Calculations on Au3AsS3 (R3c) with r2SCAN (remark: doubtful) yield a m_e* of 0.32 mₑ. Calculations on WTe2MoO12 (P4/mmm) with PBEsol (remark: doubtful: the gap is so narrow that the bands may be inverted) yield a m_e* of 0.24 mₑ. Calculations on SrCsICl2 (P4mm) with PBE yield a m_e* of 0.39 mₑ. With PBEsol, we obtain for SnZnHgSe4 (I-4) a m_e* of 0.09 mₑ. With PBE+D3(BJ), we obtain for a 2D sheet of HfSSe (P21/m) (1 layer) (remark: doubtful: the result may have an error that comes from the set-up or the analysis) a m_e* of 0.37 mₑ. Calculations on ZnMgK2F6 (Fm-3m) with PBEsol yield a m_e* of 0.51 mₑ. Calculations on SnTiSi2O8 (P3m1) with r2SCAN yield a m_e* of 1.18 mₑ. Calculations on a 2D sheet of Bi2MnTe4 (R-3m) (1 layer) with LDA yield a m_e* of 0.80 mₑ.